First-principles data

Compound  System  Theory  Remark  Vertical dissociation energy for removing a neutral chlorine atom at fixed geometry [eV]
(100)-oriented copper with 7.9 × 10¹⁴ chlorine atoms/cm² added to its bare surface  recoil ejection of Cl from the surface, kick along the outward normal to the Cl atom, which has 4 Cl-Cu bonds to the surface and is outermost, 1.01 nm² cell at 0 K  r²SCAN+rVV10 on r²SCAN geometries  the same calculation in r2SCAN missed its lab check on differences between elements' cohesive energies  3.47